{"compound": "Ba₄Bi₃", "space_group": "I4̄3d", "system": "(111) biaxial strain, ε = +1.5%", "method": "PW91", "remark": "doubtful", "density of states within about 0.4 eV of the Fermi level [states/eV per atom]": 0.613}
{"compound": "monoclinic RhBi₂", "system": "(001) biaxial strain, ε = +3%", "method": "DFT (r2SCAN)", "density of states within about 0.4 eV of the Fermi level [states/eV per atom]": 0.354, "energy relative to the unstrained cell [meV/atom]": 24.35, "mean in-plane stress, positive in tension [GPa]": 5.003}
{"compound": "Nb6CN5", "space_group": "P2/m", "method": "DFT (r2SCAN)", "density of states within about 0.4 eV of the Fermi level [states/eV per atom]": 0.418}
{"compound": "Ga₄Al₃N₄As₃", "space_group": "Cm", "method": "DFT (LDA)", "density of states within about 0.4 eV of the Fermi level [states/eV per atom]": 0.069}